hexagonal Ti3Si2 (space group P6322, hexagonal) / r2SCAN (remark: the magnetic order is undecided) / largest atomic moment: 0.10 μB / magnetisation: 0.01 T / size of the spin polarisation at Fermi level: 1 % / lead of parallel spins over the best other order: 1 meV per magnetic atom
CuO2 (space group P21/c) / r²SCAN+U+rVV10 / largest atomic moment: 0.65 μB / magnetisation: 0.00 T / lead of parallel spins over the best other order: -14 meV per magnetic atom
tetragonal VTiGe (space group P4/nmm, tetragonal) / r2SCAN (remark: the magnetic order is undecided) / largest atomic moment: 0.46 μB / magnetisation: 0.00 T / size of the spin polarisation at Fermi level: 0.00 % / lead of parallel spins over the best other order: -3 meV per magnetic atom
rhombohedral Ni2K2C6O15 (space group R-3c, rhombohedral) / r²SCAN+U (remark: the magnetic order is undecided) / largest atomic moment: 1.74 μB / magnetisation: 0.00 T / lead of parallel spins over the best other order: 0.0 meV per magnetic atom